Computed values

| compound | case | method | remark | result |
|---|---|---|---|---|
| bare Si(100), with buckled dimers (p(2×2)) | band of the N-C stretch of CH3 bonded to N (mixed with the C-C stretch of CH3 bonded to C; the lower in wavenumber of 2 such; 3 modes per cell) at the reacting site after the step Hf(NEtMe)4 → Hf(NEtMe)3* + NEtMe*, 1.2 nm² cell | rev-vdW-DF2 | not checked against measurements; the product may have lower forms | IIR per cell (E ⊥ surface) 16 km/mol |
| HfNF3* dissociation to HfNF2* + F* on the HfN(100) surface exposing both Hf and N | - | harmonic transition-state theory on RPBE//rev-vdW-DF2 | - | log10 of the forward rate coefficient in s⁻¹ at 200 °C 0.0; log10 of the forward rate coefficient in s⁻¹ at 300 °C 2.2; log10 of the forward rate coefficient in s⁻¹ at 400 °C 3.8; log10 of the backward rate constant in site⁻¹ s⁻¹ at 300 °C and unit coverages 5.7 |
| bixbyite In2O3 | point defect Pd_In, charge 0, spin 1/2, on the In site with 6 O at a mean 2.18 Å, about Ci symmetry, nucleus: In with 6 O at 2.14 to 2.24 Å, 3.35 Å from the atom with the most spin, mean of 2 alike, the lower in axial coupling's size of 2 such | DD-PBE0 on HSE06 geometries | rough, as it's sensitive to the k-mesh; the isotropic part lacks core polarization | isotropic hyperfine coupling constant a_iso for ¹¹⁵In -34.7 MHz; axial component of the ¹¹⁵In hyperfine tensor, (A∥ − a_iso)/2 0.78 MHz |
| polar orthorhombic (Pca21) ZrO2 with Ba on 6.25% of the cation sites and compensating vacancies on 3.12% of the O sites | (111) film at -2% biaxial strain, one quasi-random Zr30Ba2O62 cell, uniform polarization reversal with oxygen crossing the cation planes, through Pbcm | PBEsol | the same calculation in r2SCAN+rVV10 missed its lab check; real films switch at far lower fields | forward intrinsic coercive field (maximum-slope estimate from the switching path) 13.6 MV/cm; intrinsic coercive field for backward switching, from the steepest slope of the energy path 15.7 MV/cm |
| substrate-free film of 7 cation planes cut parallel to (100) from a halite-type MgO crystal (Fm-3m) | 3×3 cell, bare, doped with 1 Be for Mg per 79 Å² cell, dopants in the middle layers | r²SCAN+rVV10 | not checked against measurements | ECN_av(Be) 3.0; average Be–ligand distance in the first coordination shell 1.684 Å; average net Bader charge per Be atom 1.75 e; mean change in the vectors of bonds distant from the dopant sites 0.01 Å |
| Si-C bond breaking by aqueous N(CH3)4⁺ OH⁻ etchant in the Si(OSiH3)(OH)2-CH3 cluster model of low-k carbon-doped oxide | 3 further explicit waters, etchant at 1 mol/L, its parts already together, associative path | B3LYP-D4/C-PCM | this method missed its lab check; B3LYP-D4 and ωB97M-V disagree, so the saddle may be misplaced | rise in G at 25 °C evaluated between the same two points as the ωB97M-V barrier 162.1 kJ mol⁻¹ |
| orthorhombic Hf0.5Zr0.5O2 between TiN(111) electrodes with 5.6 more O per nm² | O atom (bonded to 2 Hf at 2.01 to 2.63 Å, 1 Zr at 2.13 Å and 1 La at 2.26 Å; bonded to the added La; 4.0 Å into the orthorhombic Hf0.5Zr0.5O2 from the electrode's outer plane that the polarization points away from) at La on Zr's site (2.9 Å into the orthorhombic Hf0.5Zr0.5O2 from the electrode's outer plane that the polarization points away from) in a stack | r²SCAN ΔSCF | atoms' shifts narrowly missed their lab check; one small model of the interface; the oxide has a head-to-head domain wall; the shift's zero is unsure by a few tenths of an eV | ΔBE O 1s vs. the mean reference line at 3 to 5.5 Å from the metal in pristine o-Hf0.5Zr0.5O2 -0.67 eV |
| near-interface Ge_Zn plus H in an a-HfO2/a-InGaZn4O7 stack | 1.7 Å into the amorphous InGaZn4O7 from interface 1 | r2SCAN | one site in one model; not checked against measurements | Eb (positive if bound) vs. interstitial H 5.8 Å into amorphous InGaZn4O7, EF at the valence band maximum of amorphous InGaZn4O7 0.46 eV; binding energy (positive if bound) relative to interstitial H 5.8 Å into the amorphous InGaZn4O7, Fermi level at the CBM of amorphous InGaZn4O7 0.46 eV |
| Al diffusion along the Σ17 (530)[001] symmetric tilt grain boundary in bcc Mo | - | PBEsol | the same calculation in r2SCAN missed its lab check | ΔE_seg (reference: most stable solute site in bulk Mo, negative = segregation favored) -0.11 eV |
| pristine (110) facet of W | ordered monolayer of the phosphonic acid C18H39O3P (R-PO(OH)2 → RPO3H* + ½ H2, R = octadecyl), 4.04 molecules per nm², 2 per cell | BEEF-vdW on rev-vdW-DF2 geometries | not checked against measurements | per-molecule reaction energy ΔEr (from the uncoated surface and gaseous reactant, ΔEr < 0 favorable) -3.43 eV; work function of the bare surface 5.07 eV |
| adsorbed Ge monomer on clean α-Al2O3(0001) | - | transition-state theory on rev-vdW-DF2 with r²SCAN+rVV10's prefactor | the same calculation in r2SCAN+rVV10 missed its lab check on barriers | hop frequency per pathway in the easiest direction at 25 °C 1.7e+06 s⁻¹; hop frequency per pathway in the easiest direction at 100 °C 2.8e+07 s⁻¹; hop frequency per pathway in the easiest direction at 250 °C 7e+08 s⁻¹; hop frequency per pathway in the easiest direction at 400 °C 4.2e+09 s⁻¹ |
| P on Si's site with added H near the interface of nitrided SiO2 on the polar faces of 4H-SiC | 0.7 Å into the 4H-SiC from interface 1, the Si face, (0001), of 4H-SiC against nitrided SiO2 | HISS | one site in one model; the same calculation in HSE06 missed its lab check | ε(+2/0) − E_VBM, 4H-SiC 1.35 eV |
| dehydrated amorphous SiO2 with strained, exposed Si sites and 1.4 free OH/nm² | C atom (bonded to 3 H and C; 1.1 Å above the adsorbate-free surface's top heavy atom; one of 2 alike) of intact adsorbed SiH2(NEt2)2, coverage 0.69 per nm² | PBEsol ΔSCF on r²SCAN+rVV10 geometries | its lab check passed, but had no case like this; one small patch, and a learned potential made the glass; the surface is metastable, as it has a lower form; at best metastable, as a reacted form is lower | C 1s binding energy (referenced to the vacuum level of the adsorbate-free surface, calibrated to one measured line) 290.65 eV |
| 3C-SiC | point defect Mn_Si, 3C polytype, charge -2, spin 5/2, about Td symmetry, nucleus: C with 4 Si at 1.88 to 1.90 Å, 3.61 Å from the atom with the most spin, mean of 12 alike | PBEsol on HSE06 geometries | - | carbon-13 contact hyperfine coupling 1.10 MHz; ¹³C anisotropic hyperfine parameter b (A∥ = a + 2b) 0.31 MHz; net spin within the atom's Voronoi cell 0.007 electrons |
| surface Al(CH3)3 splitting into Al(CH3)2 and CH3, all adsorbed, on Al/Sc-terminated Al3Sc(111) precovered with 4.3 N(CH3)2 per nm² | 1.16 nm² cell | rev-vdW-DF2 | this method puts whole depositions too far uphill; the surface itself rearranges | reaction energy relative to isolated adsorbed species, without coadsorbate interactions -0.11 eV |
| amorphous In-Ga-Zn oxide (In:Ga:Zn = 1:3:6) | Zn atom (bonded to 4 O; 2.50 Å from the defect) at interstitial H (charge +1; as a hydroxyl; nearest metals Zn at 2.4 Å, Zn at 2.4 Å, Zn at 2.5 Å, Ga at 2.6 Å and Zn at 2.6 Å) | LAK on r²SCAN geometries | such values missed their lab check; a learned potential made the glass | C_Q (e²qQ/h) of ⁶⁷Zn -29.3 MHz |
| an extra Pt atom in amorphous Ru37Ta37N26 | relaxed from the largest voids, mean over sites | PBEsol on r²SCAN geometries | not checked against measurements; a learned potential made the glass | heat of solution relative to bulk Pt 0.11 eV |
| amorphous InGaZnO4 surface with 6.9 OH groups per nm² | band of the bend of OH bonded to Ga (the higher in wavenumber of 2 such; one mode per cell) at the reacting site before the step O-H* + Si(OEt)4 → O-Si(OEt)3* + EtOH, 1.2 nm² cell | PBEsol | not checked against measurements; one small patch, and a learned potential made the glass | IIR per cell (E ⊥ surface) 21 km/mol |
| atomic Cl on the Si-terminated C49-TiSi2(021) surface | axes a < c < b, 1.2 Cl atoms/nm², most stable site | r²SCAN+rVV10 on rescaled rev-vdW-DF2 geometries | the same calculation in rev-vdW-DF2 missed its lab check on pure metals; the real surface would probably be partly covered by its own adatoms | ΔE_ads(Cl) referenced to HCl(g) − ½ H2(g), exothermic negative -1.46 eV |
| Cu substituting for one Al atom at a depth of 5.7 Å in Al-terminated NiAl(100) | - | RPBE on rescaled rev-vdW-DF2 geometries | the same calculation in rev-vdW-DF2 missed its lab check on pure metals; the clean slab may be magnetic | substitutional energy of Cu at the Al site (μ_Cu and μ_Al from the pure solids) 1.05 eV |
| attack of HF2⁻ on SiF3-OSn(OH)3 (a cluster representing tin silicate) that breaks the Si–O bond in water | 3 further explicit waters, etchant at 1 mol/L, associative path | LC-ωPBE-D3(BJ)/SMD//B3LYP-D4 | this method missed its lab check; the change with temperature is unreliable; another path, with a much lower barrier, may be taken instead; the metal has fewer neighbors than in many solids, so may react far more easily than its film; the metal may hold too few waters; forms with a further bridge, which can be much lower, were left out | log10 of the Eyring rate constant per bond (s⁻¹) at 80 °C and 1 M etchant 8.3 |
| gaseous RuO(SiCl3)F3 | - | ωB97X-D3(BJ) | a species has a lower, rearranged form | permanent dipole moment 3.26 D |
| first-order saddle point of the gas-phase silylation reaction Al(N(CH3)2)3 + Si2H6 -> Al(N(CH3)2)2(SiH3) + SiH3N(CH3)2 | singlet path | ωB97X-D3(BJ) | - | length of the breaking Al–N bond 1.91 Å; MBO of the breaking Al–N bond 0.68; breaking Si–Si bond length 2.56 Å; breaking Si···Si Mayer bond order 0.62; incipient Al–Si bond distance 2.63 Å; Mayer bond order between the bond-forming Al and Si atoms 0.45 |
| Ir(111) with a (2×2) O adlayer at quarter-monolayer coverage in fcc hollows | band of the C-H stretch of CH bonded to two C and Ru (the higher in wavenumber of 2 such; 8 modes per cell) at the reacting site after the step RuCp2 → C10H9Ru* + H* (RuCp2 dissociates at a C-H bond of a ring), 1.0 nm² cell | r²SCAN+rVV10 | not checked against measurements; the product may have lower forms | IIR per cell (E ⊥ surface) 17 km/mol |